Computed values

Formula	Case	Theory	m(SiH) within the atomic spheres at t = 100.53 fs [μB]	m(SiH) within the atomic spheres at t = 124.87 fs [μB]	m(SiH) within the atomic spheres at t = 150.03 fs [μB]
4H-SiC(0001):H, one H per outermost Si atom	recoil ejection of SiH from the surface, single trajectory, recoil energy 13.21 eV, whole SiH group kicked along the outward surface normal, 3 Si–C bonds to the surface, group's Si atom 1.49 Å below the topmost atom, 0.98 nm² cell, 0 K	r²SCAN molecular dynamics	0.28	0.28	0.28